Calculated properties

PBE gives orthorhombic Pb6SeSTe4 in Cmmm (remark: doubtful: it includes the strain energy of another functional's geometry) an energy of mixing from Pb3SeTe2 and Pb3STe2 in the I4/mmm structure of 0.592 meV/atom.